| Formula | System | Method | Strain energy Es [meV per atom] | Uniaxial stress (tension positive) [N/m] |
|---|---|---|---|---|
| VSnS4 | ultrathin sheet, εyy = +2%, other strain components zero, y in-plane and ⊥ shortest lattice vector | PET-OMat-S (machine-learned potential) | 3.175 | 1.355 |